First-principles data

WC predicts that Fe2GaN3 in Imm2 has a N(E) within ~0.2 eV of E$_{F}$ of 0.592 states/eV per atom. GGA-PBEsol gives AgZn in Pm-3m (on the lattice of MnZn) a N(E) within ~0.2 eV of E$_{F}$ of 0.215 states/eV per atom and an average electron speed at the Fermi level of 15.35 10⁵ m/s. GGA-PBE gives GaSb in P4/mmm (on the lattice of AlSb) a N(E) within ~0.2 eV of E$_{F}$ of 0.516 states/eV per atom and an average electron speed at the Fermi level of 13.10 10⁵ m/s. GGA-PBE gives tetragonal LaMnMg$_{2}$ in P4/mmm, no. 123 (on the lattice of LaMnAl2) a N(E) within ~0.2 eV of E$_{F}$ of 0.954 states/eV per atom, an average electron speed at the Fermi level of 3.609 10⁵ m/s, an electron spin polarization in an energy window around E$_{F}$ of -22.82 % and a max. atomic spin moment m$_{s}$ of 2.819 μB. GGA-PBE predicts that hexagonal BaVS$_{3}$ has a N(E) within ~0.2 eV of E$_{F}$ of 0.660 states/eV per atom, an electron spin polarization in an energy window around E$_{F}$ of 81.69 % and a max. atomic spin moment m$_{s}$ of 0.777 μB. r2SCAN meta-GGA predicts that NbTiN in Pmn21 has a N(E) within ~0.2 eV of E$_{F}$ of 0.358 states/eV per atom. LAK gives hexagonal TiMoN$_{2}$ in P$\bar{6}$m2, no. 187 (-0.8% biaxial strain in the (0001) plane) a N(E) within ~0.2 eV of E$_{F}$ of 0.241 states/eV per atom and an average electron speed at the Fermi level of 2.293 10⁵ m/s. r2SCAN meta-GGA gives trigonal HfWNbC$_{3}$ in P3m1, no. 156 a N(E) within ~0.2 eV of E$_{F}$ of 0.339 states/eV per atom. DFT-LDA predicts that tetragonal Sn$_{2}$CTe$_{2}$ in I4/mmm, no. 139 has a N(E) within ~0.2 eV of E$_{F}$ of 0.385 states/eV per atom. GGA-PBEsol predicts that trigonal Ga$_{3}$P$_{2}$Sb in P3m1, no. 156 has a N(E) within ~0.2 eV of E$_{F}$ of 0.034 states/eV per atom, a G$_{H}$ of 41.06 GPa, a modulus of elasticity (Hill average) of 102.9 GPa, a second-order elastic constant C$_{11}$ of 128.3 GPa, a second-order elastic constant C$_{12}$ of 42.70 GPa and a second-order elastic constant C$_{13}$ of 34.05 GPa. GGA-PBE gives PbGe7 in P3m1 a N(E) within ~0.2 eV of E$_{F}$ of 0.121 states/eV per atom. GGA-PBEsol predicts that hexagonal GaZr in P$\bar{6}$m2, no. 187 has a N(E) within ~0.2 eV of E$_{F}$ of 1.148 states/eV per atom and an average electron speed at the Fermi level of 3.422 10⁵ m/s. GGA-PBEsol predicts that Ti3CN2 in P-3m1 (-0.8% biaxial strain in the (0001) plane) has a N(E) within ~0.2 eV of E$_{F}$ of 0.379 states/eV per atom. WC gives tetragonal HfCo$_{2}$Si$_{2}$ in I4/mmm, no. 139 a N(E) within ~0.2 eV of E$_{F}$ of 0.527 states/eV per atom. GGA-PBEsol predicts that orthorhombic HfVSi$_{4}$ in Amm2, no. 38 has a N(E) within ~0.2 eV of E$_{F}$ of 0.607 states/eV per atom. RPBE predicts that orthorhombic AuAg$_{2}$Bi$_{2}$ in Cmce, no. 64 (-2.4% biaxial strain in the (100) plane) (remark: doubtful) has a N(E) within ~0.2 eV of E$_{F}$ of 0.455 states/eV per atom. DFT-LDA gives monoclinic IrCo$_{3}$Si$_{4}$ in Pm, no. 6 a N(E) within ~0.2 eV of E$_{F}$ of 0.488 states/eV per atom, an electron spin polarization in an energy window around E$_{F}$ of -12.31 % and a max. atomic spin moment m$_{s}$ of 0.181 μB. DFT-LDA gives TiCoIrAl in P4mm (on the lattice of TiCoNiAl) a N(E) within ~0.2 eV of E$_{F}$ of 0.627 states/eV per atom and an average electron speed at the Fermi level of 2.599 10⁵ m/s. rSCAN gives CsCl-type AgLa in Pm-3m a N(E) within ~0.2 eV of E$_{F}$ of 0.872 states/eV per atom and an average electron speed at the Fermi level of 5.272 10⁵ m/s. GGA-PBE gives BaCaAu2Si2 in Pmm2 (-4.5% uniaxial strain along [001]) a N(E) within ~0.2 eV of E$_{F}$ of 0.564 states/eV per atom. r2SCAN meta-GGA predicts that orthorhombic HfNb$_{3}$N$_{4}$ in Imm2, no. 44 has a N(E) within ~0.2 eV of E$_{F}$ of 0.334 states/eV per atom. GGA-PBEsol predicts that PdFe in R-3m has a N(E) within ~0.2 eV of E$_{F}$ of 0.836 states/eV per atom, an average electron speed at the Fermi level of 3.942 10⁵ m/s, an electron spin polarization in an energy window around E$_{F}$ of -66.79 % and a max. atomic spin moment m$_{s}$ of 2.855 μB. When PdFe (P4/mmm) is measured, the ordered moment is 2.9 μB (for Fe, neutron diffraction). GGA-PBEsol gives alpha-MnTe (remark: doubtful) a N(E) within ~0.2 eV of E$_{F}$ of 0.164 states/eV per atom. GGA-PBEsol predicts that cubic CuIn in Pm$\bar{3}$m, no. 221 has a N(E) within ~0.2 eV of E$_{F}$ of 0.403 states/eV per atom, an average electron speed at the Fermi level of 10.52 10⁵ m/s and a relative energy vs. the Imma polymorph of 33.28 meV/atom. GGA-PBE gives ScGe in Cmcm (+1% biaxial strain in the (100) plane, other dimensions held) a N(E) within ~0.2 eV of E$_{F}$ of 0.516 states/eV per atom and an average electron speed at the Fermi level of 4.336 10⁵ m/s. optB86b-vdW predicts that cubic Al$_{4}$As$_{3}$N in P$\bar{4}$3m, no. 215 (on the lattice of Ga4As3N) (remark: doubtful) has a N(E) within ~0.2 eV of E$_{F}$ of 0.038 states/eV per atom. LAK gives NiAg3 in P4/mmm (remark: doubtful) a N(E) within ~0.2 eV of E$_{F}$ of 0.485 states/eV per atom. DFT-LDA predicts that trigonal ReMoS$_{2}$Te$_{2}$ in P3m1, no. 156 (+1% biaxial strain in the (0001) plane) has a N(E) within ~0.2 eV of E$_{F}$ of 0.434 states/eV per atom. GGA-PBE gives tetragonal Zr$_{2}$InBiTe$_{2}$ in P$\bar{4}$m2, no. 115 (remark: doubtful) a N(E) within ~0.2 eV of E$_{F}$ of 0.243 states/eV per atom. GGA-PBEsol predicts that hexagonal PtAu in P$\bar{6}$m2, no. 187 (-1% uniaxial strain along [0001]) has a N(E) within ~0.2 eV of E$_{F}$ of 0.536 states/eV per atom, an average electron speed at the Fermi level of 6.880 10⁵ m/s, a ΔE vs. the undeformed cell of 1.011 meV/atom and a uniaxial tensile stress (negative in compression) of -2.282 GPa. DFT-LDA gives tetragonal Fe$_{3}$CoPd$_{3}$ in I4mm, no. 107 a N(E) within ~0.2 eV of E$_{F}$ of 0.858 states/eV per atom, an electron spin polarization in an energy window around E$_{F}$ of -52.75 % and a max. atomic spin moment m$_{s}$ of 2.758 μB. r2SCAN meta-GGA gives Ti4CrN5 in R-3m (at 12 GPa) a N(E) within ~0.2 eV of E$_{F}$ of 0.376 states/eV per atom, an electron spin polarization in an energy window around E$_{F}$ of -9.61 % and a max. atomic spin moment m$_{s}$ of 2.488 μB.